{"compound": "TaNb4", "space_group": "I4/mmm", "system": "on the lattice of TaMo4", "method": "vdW-DF-cx", "theoretical band gap [eV]": 0.00}